According to HSE06 on r²SCAN+rVV10 geometries, GaN:Mg,Mo (6.25 and 2.08 cat%, respectively), layered hexagonal structure with the layers fixed flat (σ = 0, single SQS configuration, Ga44Mg3MoN48) (remark: not checked against measurements) has an E_VBM − E_VBM(wurtzite), aligned at the anions of 0.40 eV and a ΔCBM vs. wurtzite, anion alignment of 0.29 eV.
At the ωB97M-V//r²SCAN+rVV10 level, the etch reaction GaF3(s) + 2 HBr(g) → GaFBr2(g) + 2 HF(g) of bulk GaF3 crystal (R-3c) (remark: only r2SCAN+rVV10 has a lab check's verdict) shows an overall reaction energy, normalized per atom removed of 1.66 eV.
According to RPBE on r²SCAN geometries, Sn on Si's site in Mo3Si (Pm-3n) (rich limits set by the pure elements or spontaneous vacancies, ignoring other compounds) (remark: not checked against measurements) has a defect formation energy of dissolved Sn, Mo-rich chemical potentials, bulk Sn reference of 0.57 eV and a defect formation energy of dissolved Sn, Si-rich chemical potentials, bulk Sn reference of 1.79 eV.
At the TASK on r²SCAN geometries level, bulk BP (F-43m) in which 1.56% of the boron sites are occupied by germanium (impurity density 6.7×10²⁰ cm⁻³) (periodic dopants in charge state q = 0, undoped lattice parameters from r2SCAN, w/o SOC) (remark: not checked against measurements) shows a cell volume times rms matrix element of the dopant potential between conduction states separated by 0.69 Å⁻¹ and lying 0.04 eV from the band edge of 10 eV Å³.
At the DD-r²SCAN level, vanadium substituting for yttrium in bixbyite Y2O3 (lowest formation energy configuration for each q) (remark: not checked against measurements) shows an ε(0/-) − Ev of 4.73 eV, a pressure derivative of the (0/-1) level position above the valence-band maximum of 47 meV/GPa and a pressure dependence of the (0/-1) level depth below EC, d(EC − ET)/dP of -18 meV/GPa.
According to RPBE on r²SCAN geometries, vacancy-mediated migration of scandium in TaC (Fm-3m) (occupying the Ta lattice site, associated with a missing Ta atom) (remark: the same calculation in r2SCAN missed its lab check; a saddle isn't fully relaxed) has a diffusion activation energy at constant vacancy concentration of 5.53 eV.
At the HSE06 ΔSCF level, an O atom (bonded to 1 O at 1.46 Å, 2 Hf at 2.10 to 2.29 Å and 1 Zr at 2.21 Å; 2.5 Å from the defect's centre; 2.1 Å into the orthorhombic Hf0.5Zr0.5O2 from the interface) at an O vacancy with added 2 F (charge +2; 0.3 Å into the orthorhombic Hf0.5Zr0.5O2 from the interface) in a stack of o-Hf0.5Zr0.5O2(100) on a-SiO2 (remark: atoms' shifts narrowly missed their lab check; one small model of the interface; the alloy is an ordered stand-in; the defect has rebonded away from its first site) shows an O 1s core-level shift from the average line within undefected orthorhombic-phase Hf0.5Zr0.5O2 of 3.38 eV.
According to B2GP-PLYP-D3(BJ)//ωB97X-D3(BJ), the gas-phase ion-pair formation e⁻ + Co(CO)2(NO)(PMe3) → Co(CO)2(PMe3)⁺ + NO⁻ + e⁻ (remark: not checked against measurements) has a thermodynamic threshold energy at 0 K of 7.81 eV.